Computed values

HSE06-D3(BJ)//r2SCAN+rVV10 predicts that MoCl5 adsorbed on a full inhibitor layer of 1,2,4-triazole (bound by triazole + OH* → C2H2N3* + H2O; 3.4 per nm²) on amorphous SiO2 with 4.1×10¹⁴ OH/cm² (lateral cell area: 1.45 nm²) (remark: not checked against measurements; one patch of a glass that a learned potential made; the slab has a lower form) has a molecular adsorption energy (negative if bound) of -1.52 eV.
r2SCAN+rVV10 predicts that a Cl atom (bonded to 3 Co of the surface) of reacted SiMe3Cl (split into C2H6Si (on Co), CH3 (on Co) and Cl (on Co)) on clean Co(0001) (coverage = 1.19/nm2) (remark: other products may be lower) has a shortest bond length Cl-Co (to the surface) of 2.30 Å, a longest bond length Cl-Co (to the surface) of 2.42 Å and a height above the adsorbate-free surface's top heavy atom of 1.9 Å.